Simulation summary

| formula | space group | system | method | minimum optical phonon frequency ω<sub>min</sub> at the Γ point (imaginary modes negative) [cm^-1] |
|---|---|---|---|---|
| Al<sub>3</sub>GaSbAs<sub>3</sub> | R3m | -1.2% uniaxial strain along [1-100] | GFN1-xTB (tight binding) | 12.10 |